Calculated properties

Ge$_{6}$O (space group P-31m), under 20 GPa pressure
functional: PBE+SOC
remark: doubtful: the k-mesh, or the interpolation on it, may be too coarse
density of states within about 0.2 eV of the Fermi level: 0.410 states/eV per atom